Computed values

Crystal, Symmetry, Functional, Density ρ [g/cm3], Energy above the lowest-energy combination of other phases [meV atom⁻¹], Cohesive energy Ec [eV per atom], Density of states at the Fermi energy [per eV per atom]
Hf3Te4, P63/m, r2SCAN+rVV10, 8.63, 15, 5.17, 0.33